Computed values

CuGeHf2 (No. 11), (1 0 0) face, 9.9-Å-thick slab | DFT (PBEsol) | density of states N(E) averaged over approximately EF ± 0.2 eV 0.578 states/eV per atom
AlN6Sc4Y (No. 156) | DFT (r2SCAN) | formation energy from the elements -1.94 eV atom⁻¹
Bi2Ir (No. 12) | DFT (r2SCAN) | Debye temperature derived from elastic moduli 120.3 K
V4SiSb2 (C2/c), Ga substituting for Si, 1 in 4 | r2SCAN+D3(BJ)+SOC | density of states N(E) averaged over approximately EF ± 0.4 eV 0.757 states/eV per atom
C2Eu (No. 139), (1 0 0) face, 9.5-Å-thick slab | DFT (r2SCAN) | surface formation energy 1.07 J m-2
Pd2Au (C2/c), (001) surface, 9.2 Å film | OFR2 | workfunction 5.29 eV
ordered Ta2.5Nb2.5W (No. 12), Zr on the Ta site (Zr(Ta)) (next to 6 Nb, 6 Ta and 2 W), sublattice concentration 1/15 | DFT (r2SCAN) | density of states N(E) averaged over approximately EF ± 0.4 eV 1.128 states/eV per atom
FeMn4Ni5 (No. 12), (1 1 0) face, 7.7-Å-thick slab | DFT (LDA) | magnetic moment 2.07 μB/atom